Calculated properties

[PET-OMat-S (machine-learned potential)] HfNb2WN4 (P-6m2, no. 187), (11-20) surface, 5.9 Å thick layer: surface energy = 1.8 J/m2
[AM05] Mg6AuGa (I4/mmm, no. 139), (100) surface, 9.8 Å thick layer (remark: doubtful: it includes the strain energy of another functional's geometry): surface energy = 0.8 J/m2
[DFT (r2SCAN)] TiCu2Ga (Fm-3m, no. 225), (110) surface, 4.2 Å thick layer: surface energy = 1.7 J/m2
[hybrid DFT (HSE06)] U2Ir2In (P4/mbm, no. 127), (100) surface, 11.4 Å thick layer (remark: doubtful: it includes the strain energy of another functional's geometry): surface energy = 1.6 J/m2